Calculated properties

ZrSe3(001) on an YAlO3(001) substrate was studied in r2SCAN+rVV10 with HSE06 band edges, where its ΔE_v (ZrSe3 relative to YAlO3) equals 1.51 eV and its ΔE_c (ZrSe3 relative to YAlO3) equals -4.90 eV. Within r2SCAN+rVV10 with HSE06 band edges, NdOCl(001) on a BiOF(001) substrate (remark: 4f levels left out) is found to have a ΔE_v (NdOCl relative to BiOF) of 0.81 eV. Fm-3m SnF3(111) on Fm-3m Mg2Sn(111) was studied in r2SCAN+rVV10 with HSE06 band edges, where its ΔE_v (SnF3 relative to Mg2Sn) equals -3.84 eV and its ΔE_c (SnF3 relative to Mg2Sn) equals 0.09 eV. Within r2SCAN+rVV10 with HSE06 band edges, BeF2(10-11) on a CdTe(110) substrate is found to have a ΔE_v (BeF2 relative to CdTe) of -5.83 eV and a ΔE_c (BeF2 relative to CdTe) of 3.94 eV.